Calculations on a surface Pd atom (bonded to 9 Pd, and to Mo of the adsorbate; level with the adsorbate-free surface's top heavy atom; one of 2 alike) beside the adsorbed product of the step MoCl5 → MoCl4* + Cl* on bare (111)-oriented palladium surface (surface coverage 0.95 nm⁻²) with r2SCAN ΔSCF on r2SCAN+rVV10 geometries (remark: its lab check passed, but had no case like this; may be in another magnetic state; the product may have lower forms) yield an EB(Pd 3d5/2) (EF = 0, calibrated to one experimental line) of 334.80 eV, a Pd 3d5/2 chemical shift referenced to the substrate's own Pd 3d5/2 line of -0.28 eV, an initial-state Pd 3d5/2 chemical shift referenced to the substrate signal of -0.47 eV and a Pd 3d5/2 core-level shift from the substrate line (final-state part only) of 0.19 eV.